CCSD(T)//ωB97X-D3(BJ) run on reaction Fe(CO)2(g) + e⁻ → Fe(CO)⁺(g) + CO(g) + 2e⁻ (remark: not checked against measurements; a large triples correction; spin-contaminated) finished: thermochemical threshold E_th(0 K) = 8.35 eV